CsCl-type GdCd (Pm-3m), on the lattice of CaCd
functional: PBE
largest on-site spin moment: 7.146 μ_B

TiMoSi (F-43m, cubic)
functional: MACE-MPA-0 (machine-learned potential)
softest optical mode frequency at q = 0 (negative if unstable): 179.8 cm⁻¹

NbW3CN3 (P3m1, trigonal), on the lattice of VW3CN3
functional: WC
calculated VBM–CBM gap: 0.00 eV

Cd2VAsO7 (C2/m, monoclinic)
functional: LDA
remark: doubtful: the k-points may have missed a band edge, or a crossing of bands
harmonic mean of the directional hole effective masses: 1.819 mₑ

rock-salt GeC (Fm-3m)
functional: revPBE
density of states N(E) averaged over approximately EF ± 0.2 eV: 0.397 states/eV per atom
average band velocity magnitude at EF: 6.973 10⁵ m/s

ordered Sn0.5Ge0.5 (R-3m, rhombohedral), +2.25% uniaxial strain along [11-20]
functional: PBE+rVV10L
density of states N(E) averaged over approximately EF ± 0.2 eV: 0.066 states/eV per atom

sphalerite-type cadmium selenide, +1% biaxial strain in the (001) plane
functional: PBE
harmonic mean of the directional hole effective masses: 0.131 mₑ
E_strained − E_unstrained: 0.614 meV/atom
avg. in-plane stress (+ = tension): 0.404 GPa
lab value: unstrained CdSe (P63mc): hole mass 0.6 m_e (density-of-states)

PtPd (Fd-3m, cubic)
functional: EAM (force field)
energy relative to the ordered R-3m structure: 0.935 meV/atom

ScRuP (P-62m, hexagonal)
functional: PBE
E_form: -1.20 eV per atom

V3Se4 (C2/m, monoclinic), +2% biaxial strain in the (001) plane, other dimensions held
functional: PET-OMat-S (machine-learned potential)
E_strained − E_unstrained: 5.329 meV/atom
avg. in-plane stress (+ = tension): 2.293 GPa

aluminum arsenide, +0.75% uniaxial strain along [111]
functional: HSE06@PBE
calculated smallest direct gap: 2.705 eV
lab value: unstrained AlAs (zinc blende, F-43m): smallest direct gap 3.03 eV (300 K)

magnesium silicon nitride (P-6m2, hexagonal), on the lattice of MgGeN2
functional: PBE
⟨dNN⟩: 2.043 angstrom
average Si-site bond length (5 nearest neighbors): 2.062 angstrom